Computed values

a-(B₀.₄₅Al₀.₃₂Y₀.₂₃)₂O₃ | r2SCAN+rVV10 (remark: a learned potential made the glass) | longitudinal sound velocity: 6.05 km s⁻¹ | shear-wave velocity V_S: 3.17 km s⁻¹
amorphous antimony-selenium (49 at.% Sb and 51 at.% Se) | r2SCAN+rVV10 (remark: a learned potential made the glass) | mass density (ρ): 5.405 g cm⁻³ | E-modulus: 21.256 GPa | ⟨CN⟩: 2.637 | average distance between bonded atoms: 2.699 Å | per-atom formation energy: -0.132 eV per atom
amorphous La2Si2O7, Ta on La's site, mean over sites | HSE06 (remark: this method failed its lab check; a learned potential made the glass) | (2+/+) level relative to the valence band maximum: 3.97 eV | (2+/+) level's depth below the conduction band minimum: 1.87 eV | (+/0) level relative to the valence band maximum: 4.62 eV | donor ionization energy (+/0): 1.21 eV | acceptor ionization energy (0/-): 4.84 eV | (0/-) level's depth below the conduction band minimum: 1.00 eV
amorphous Zn52Ga48 oxide | r2SCAN+rVV10 (remark: a learned potential made the glass; this method failed its lab check; its conductivities tend to be low) | vibrational thermal conductivity at 600 K in the Allen–Feldman model: 0.878 W m-1 K-1
a-Si₄N₂O₅, Zr-on-Si substitution, mean over sites, Fermi level at the valence band's top, against ω-Zr and Si | r2SCAN (remark: the same calculation in HSE06 failed its lab check in oxides; a learned potential made the glass) | formation energy of the defect with charge +1: -0.01 eV | formation energy of the defect with charge 0: -0.28 eV | formation energy of the defect with charge -1: 3.53 eV
amorphous As16Ge11Te73 | r2SCAN+rVV10 (remark: a learned potential made the glass; this method failed its lab check; its conductivities tend to be low) | vibrational thermal conductivity at 600 K in the Allen–Feldman model: 0.131 W m-1 K-1
a-Zn-In-Ga-Sn-O (cation ratio Zn:In:Ga:Sn = 62:20:13:5) | r2SCAN+rVV10 (remark: a learned potential made the glass) | mass density (ρ): 5.93 g cm⁻³
a-Si:H (50 at.% H, 2.073 g/cm3) | r2SCAN+rVV10 (remark: a learned potential made the glass; this method failed its lab check; its conductivities tend to be low) | vibrational thermal conductivity at 100 K in the Allen–Feldman model: 0.347 W m-1 K-1 | vibrational thermal conductivity at 150 K in the Allen–Feldman model: 0.439 W m-1 K-1 | vibrational thermal conductivity at 200 K in the Allen–Feldman model: 0.504 W m-1 K-1 | vibrational thermal conductivity at 250 K in the Allen–Feldman model: 0.551 W m-1 K-1 | vibrational thermal conductivity at 400 K in the Allen–Feldman model: 0.630 W m-1 K-1 | vibrational thermal conductivity at 500 K in the Allen–Feldman model: 0.655 W m-1 K-1